DFT results

When tetragonal Cu4 P3 Y1 (P4/mmm) is calculated with r²SCAN, the interband ε_2 averaged over 800–2500 nm is 19.
When tetragonal C8 Re3 U5 (P4/mbm) is calculated with r²SCAN, the interband ε_2 averaged over 800–2500 nm is 36.
When orthorhombic Al1 Ni3 Ti2 (Cmmm) is calculated with r²SCAN, the interband ε_2 averaged over 800–2500 nm is 32.
When orthorhombic La1 Sc2 Se4 (Cmcm) is calculated with r²SCAN, the interband ε_2 averaged over 800–2500 nm is 7.3.
When ScMg5Pd6 (P2/m) is calculated with r²SCAN, the interband ε_2 averaged over 800–2500 nm is 27.
We ran r²SCAN on HfRhPdPt (Pmmm) and found that its interband ε_2 averaged over 800–2500 nm is 22.
When LiNdGe2 (Pnma) is calculated with r²SCAN, the interband ε_2 averaged over 800–2500 nm is 19.
When orthorhombic P1 Pd1 Zr1 (Pnma) is calculated with r²SCAN, the interband ε_2 averaged over 800–2500 nm is 24.